{"formula": "Sn₄Hg₂Se₃Te₃", "sg": "Pm, #6", "xc": "GW (G0W0 from r²SCAN)", "median energy of the optical transitions [eV]": 2.430}
{"formula": "Sc₆As₃SeS₂", "sg": "C2/m, #12", "xc": "GGA-PBEsol", "density of states within about 0.4 eV of the Fermi level [states/eV per atom]": 0.380}
{"formula": "TaIr", "sg": "Pmma, #51", "xc": "GGA-PBEsol", "density of states within about 0.4 eV of the Fermi level [states/eV per atom]": 0.754}
{"formula": "LaRhPF", "sg": "P4/nmm", "case": "neutral F vacancy, 32-atom cell", "xc": "r²SCAN+D3(BJ)-ATM+SOC", "density of states within about 0.4 eV of the Fermi level [states/eV per atom]": 0.503}
{"formula": "PtPd8As2", "sg": "P-1", "case": "neutral Pd vacancy (next to 2 As), 33-atom cell, from the pure elements", "xc": "HSE", "remark": "doubtful: it includes the strain energy of another functional's geometry", "defect formation energy [eV]": 1.27}
{"formula": "InAlS₂", "sg": "Ima2, #46", "case": "(010) surface plane, 9.0 Å thick layer", "xc": "LDA", "calculated smallest direct gap [eV]": 2.487}
{"formula": "Ga3AlN2Sb2", "sg": "P1", "case": "neutral Ga vacancy (site 1 of 6), 32-atom cell", "xc": "HSE", "density of states within about 0.4 eV of the Fermi level [states/eV per atom]": 0.143}
{"formula": "Ba₂YS₃", "sg": "P3̄m1, #164", "xc": "r²SCAN+rVV10", "energy of formation [eV/atom]": -2.43}